Computed values

crystal; symmetry; system; method; remark; result
ordered Sn0.0625Ge0.375Si0.5625; Pm; substitutional Pb on the Si site (PbSi) (site 1 of 9), 1 in every 18 substituted; GFN1-xTB (tight binding); -; calculated electronic gap between occupied and empty levels 0.000 eV
chalcopyrite copper indium selenide; I-42d; substitutional S on the Se site (SSe), 1 in every 16 substituted; PBEsol; -; calculated electronic gap between occupied and empty levels 0.000 eV
ReOF2; -; substitutional Bi on the Re site (BiRe) in a sheet, 1 in every 8 substituted; HSE06; -; calculated electronic gap between occupied and empty levels 0.887 eV
Al6C3N2; R-3m; substitutional Sn on the Al site (SnAl) (next to 1 C and 3 N), 1 in every 24 substituted; PBEsol; -; calculated electronic gap between occupied and empty levels 0.000 eV
delafossite silver aluminum oxide; R-3m; substitutional Cu on the Al site (CuAl), 1 in every 7 substituted; HSE06; -; "calculated electronic gap between occupied and empty levels 1.764 eV; total spin magnetic moment of the cell 2 μB; largest on-site spin moment 0.976 μB"
CdAl2SnO6; P-3m1; substitutional Ag on the Cd site (AgCd), 1 in every 4 substituted; r2SCAN; doubtful: the moment doesn't fit the electron count, so bands are partly filled on this k-mesh; calculated electronic gap between occupied and empty levels 0.000 eV
Sb2Se; P-3m1; neutral B in an interstitial position (B_i), 36 atoms/cell; optB88-vdW; -; calculated electronic gap between occupied and empty levels 0.000 eV
In5AlAs4Sb2; P1; substitutional Sn on the Sb site (SnSb) (next to 1 Al and 3 In), 1 in every 4 substituted; PBEsol; -; calculated electronic gap between occupied and empty levels 0.000 eV
K2ThF6; P-62m; substitutional O on the F site (OF) (10-fold site), O doping level: 8.33%; PBEsol; -; calculated electronic gap between occupied and empty levels 0.886 eV
CaAuAs; P6_3mc; neutral Ca monovacancy (VCa), 24 atoms/cell; SCAN+rVV10; doubtful; calculated electronic gap between occupied and empty levels 0.000 eV
wolframite-type indium orthovanadate; -; substitutional Ru on the In site (Ru_In), 1 in every 8 substituted; HSE06; -; "calculated electronic gap between occupied and empty levels 1.931 eV; total spin magnetic moment of the cell 1 μB; largest on-site spin moment 0.726 μB"
AgCoF4; P2/m; Ni substituting for Co, 1 in 4; HSE06; -; "calculated electronic gap between occupied and empty levels 0.743 eV; total spin magnetic moment of the cell 3 μB; largest on-site spin moment 3.236 μB"
Ru2Ge3; P-4c2; substitutional Ag on the Ru site (AgRu) (site 1 of 3), 1 in every 16 substituted; optB88-vdW; -; calculated electronic gap between occupied and empty levels 0.000 eV
GaAl2BAs4; R3m; neutral Al vacancy (site 1 of 2), 32-atom cell; PBEsol; -; calculated electronic gap between occupied and empty levels 0.000 eV
Mg6CoNiO8; P4/mmm; neutral O monovacancy (VO) (next to 5 Mg and 1 Ni), 32 atoms/cell; EV93; doubtful: the moment doesn't fit the electron count, so bands are partly filled on this k-mesh; calculated electronic gap between occupied and empty levels 0.000 eV
Pb7Se4Te3; Immm; neutral Te interstitial, 28-atom cell; r2SCAN; doubtful: the cell, or its vacuum, may be too small for this result; calculated electronic gap between occupied and empty levels 0.000 eV
Ge6SSe3Te2; P3m1; neutral Te vacancy (site 2 of 2), 36-atom cell; r2SCAN; -; calculated electronic gap between occupied and empty levels 0.000 eV
Zr2Sn3S10; P-3m1; neutral Sn monovacancy (VSn) (site 2 of 2), 45 atoms/cell; LDA; -; calculated electronic gap between occupied and empty levels 0.000 eV
chalcopyrite silver gallium ditelluride; -; substitutional Rh on the Ag site (RhAg), 1 in every 8 substituted; revPBE0; -; calculated electronic gap between occupied and empty levels 0.000 eV
Rb2P3; Fmmm; neutral P monovacancy (VP) (site 1 of 2), 30 atoms/cell; HSE06; -; "calculated electronic gap between occupied and empty levels 0.722 eV; total spin magnetic moment of the cell 1 μB; largest on-site spin moment 0.136 μB"
In5GaAs6; P3m1; -; vdW-DF2; -; calculated electronic gap between occupied and empty levels 0.000 eV
BeHg3Se2Te2; Pmm2; substitutional Br on the Se site (BrSe) (next to 4 Hg), 1 in every 8 substituted; GAM; -; calculated electronic gap between occupied and empty levels 0.000 eV
InGa6AsSb6; P1; -; HSE06; -; calculated electronic gap between occupied and empty levels 0.019 eV
stannite CZGSe; I-42m; substitutional Ga on the Ge site (GaGe), 1 in every 4 substituted; PBEsol; -; calculated electronic gap between occupied and empty levels 0.000 eV
FeSi-type RuSi; P213; Pd substituting for Si, 12.5% Pd; r2SCAN; -; calculated electronic gap between occupied and empty levels 0.000 eV
Sc7AlN8; Pmmm; C substituting for N (site 1 of 4), 1 in 16; PBEsol; -; calculated electronic gap between occupied and empty levels 0.000 eV
BaCu3O4; Cmmm; substitutional Ge on the Cu site (GeCu) (site 2 of 2), 1 in every 12 substituted; optPBE-vdW; doubtful: the moment doesn't fit the electron count, so bands are partly filled on this k-mesh; calculated electronic gap between occupied and empty levels 0.000 eV
Sb3AsSe6; P2_1/m; -; rVV10; -; calculated electronic gap between occupied and empty levels 0.140 eV
Bi2Te; P-3m1; Mn substituting for Bi (site 2 of 3), 1 in 24; SOGGA; doubtful: the moment doesn't fit the electron count, so bands are partly filled on this k-mesh; calculated electronic gap between occupied and empty levels 0.000 eV
Sn4S6SeTe; R3m; neutral Te on the S site (TeS) (site 1 of 2), 24 atoms/cell; SCAN+rVV10; -; calculated electronic gap between occupied and empty levels 0.000 eV
rock-salt magnesia; -; substitutional Co on the Mg site (CoMg), 1 in every 27 substituted; PBE0; -; "calculated electronic gap between occupied and empty levels 4.391 eV; total spin magnetic moment of the cell 3 μB; largest on-site spin moment 2.686 μB"
Ba2Mg2Sb2O; P6_3/mmc; neutral Sb monovacancy (VSb), 42 atoms/cell; r2SCAN; -; calculated electronic gap between occupied and empty levels 0.000 eV